Simulation summary

## Ta2Te3Se in P-3m1
rVV10 results
formation energy: -0.35 eV/atom

## NbRhCo4 in F-43m
PET-OMat-S (machine-learned potential) results
lowest optical phonon at the zone centre (negative if imaginary): 104.5 cm⁻¹

## K2YO6Br in Fm-3m
PBEsol results
longitudinal speed of sound in a polycrystal: 7.241 km/s
transverse speed of sound in a polycrystal: 4.291 km/s
elastic Debye temperature: 603.2 K

## cubic ordered Al0.25In0.75Te in Pm-3m
PET-OMAD-S (machine-learned potential) results
volume: 28.0 Å³/atom